Simulation summary

With DD-PBE0 on HSE06 geometries, we obtain for Si_Al–Si_Al in sapphire (Al₂O₃) (charge +1, spin 1/2, about C1 symmetry, nucleus: Si with 6 O at 1.70 to 1.89 Å, part of the defect, 3.77 Å from the atom with the most spin) (remark: this charge is never the stable one; the isotropic part lacks core polarization) an isotropic ²⁹Si hyperfine coupling a of -25.6 MHz and an axial ²⁹Si hyperfine coupling b (A∥ = a + 2b) of -1.18 MHz.